N7 P3 Sc2 (P-42_1m), T/K = 300 by r²SCAN -> lattice thermal conductivity along the a axis within a single 100 nm grain 5.5 W m-1 K-1, intragrain lattice thermal conductivity along b for a grain size of 100 nm 5.5 W m-1 K-1, grain-interior phonon thermal conductivity parallel to c at 100 nm grain size 5.2 W m-1 K-1
Ge1 O3 Sn1 (P2_1/c), electrons in the conduction band by HSE06 with spin–orbit coupling -> thermoelectric power (TEP) at 300 K with doping of 1e+18 per cubic centimetre -428 uV/K, thermoelectric power (TEP) at 300 K with doping of 1e+19 per cubic centimetre -235 uV/K, thermoelectric power (TEP) at 300 K with doping of 1e+20 per cubic centimetre -81 uV/K
wurtzite beryllium selenide by r²SCAN (remark: signs depend on the cell's orientation) -> nonlinear optical coefficient d33 5.53 pm/V, nonlinear optical coefficient d31 -1.40 pm/V
full-Heusler Fe2NbAl (Fm-3m) by r2SCAN with spin–orbit coupling (remark: The undoped crystal's own electrons and holes change the coefficient by 10 μV/K or more up to 10¹⁸ per cm³ at 600 K and up to 10²⁰ at 900 K, and the second set's often at heavier doping and lower temperature too. Those values hang on the gap, and on giving electrons and holes the same relaxation time) -> S_undoped(300 K) with DOS scattering -170 uV/K, S_undoped(600 K) with DOS scattering 126 uV/K, S_undoped(900 K) with DOS scattering 124 uV/K